{"compound": "amorphous SiO2 with 4.1 × 10¹⁴ F atoms/cm²", "system": "etch step (*O)SiF3 + COF2(g) → *OCOF + SiF4(g) (COF2 breaking the last Si-O back bond; once the site has reacted with 2 HF), Si site with initial Si-F bond lengths of 1.56, 1.57 and 1.57 Å and Si-O of 1.60 Å, cleavage of the 1.60 Å bond, 1.45 nm² surface cell", "method": "HSE06-D3(BJ)//r²SCAN+rVV10 with a CCSD(T) cluster correction", "remark": "not checked against measurements; a better way to the gas may need less; one patch of a glass that a learned potential made; one site of one small amorphous model; the surface is metastable, as it has a lower form", "desorption energy of the gaseous product [eV]": 0.39}
{"compound": "β-Si3N4(0001) with 6.0 OH and 6.0 NH per nm²", "system": "etch step (*N)2SiF2 + HF(g) + H2O(g) → (*N)SiF3 + *NH + H2O(g) (HF breaking the Si-N back bond, with H2O as the proton's relay; once the site has reacted with 1 HF; the site also has a dative bond to *NH2), 1.50 nm² cell", "method": "HSE06-D3(BJ)//r²SCAN+rVV10", "remark": "not checked against measurements; a better way to the gas may need less; the surface is metastable, as it has a lower form", "desorption energy of the gaseous product [eV]": 0.46}